Simulation summary

r²SCAN predicts that orthorhombic TiNbCo$_2$Pt$_2$Al$_2$ in Pmmm, no. 47 (m/n superlattice, m = 1, n = 1) has a mean interatomic distance between niobium and its 12 nearest neighbouring atoms of 2.727 Å.
PBEsol predicts that orthorhombic Ti$_2$NbVSi$_3$Pd in Pmmm, no. 47 (m/n superlattice, m = 2, n = 2) has a mean interatomic distance between niobium and its 12 nearest neighbouring atoms of 2.753 Å.
PBE predicts that monoclinic NbMoNi$_6$ in P2$_1$/m, no. 11 (m/n superlattice, m = 2, n = 2) has a mean interatomic distance between niobium and its 12 nearest neighbouring atoms of 2.600 Å and a mean interatomic distance between molybdenum and its 12 nearest neighbouring atoms of 2.571 Å.